Computed values

With r²SCAN, we obtain for the 12 O atoms (those within 4 Å of the defect) at an O vacancy (charge 0; the missing O was bonded to 1 In, 2 Ga and 1 Zn; nearest metals In at 1.2 Å, Ga at 1.7 Å, Ga at 2.3 Å, Zn at 2.6 Å and In at 3.6 Å) in InGaZnO$_{4}$ (amorphous, quench rate = 270 K/ps) (remark: not checked against measurements; a learned potential made the glass) an initial-state contribution to the mean oxygen 1s binding-energy shift from the same atoms in the absence of the defect of 0.19 eV.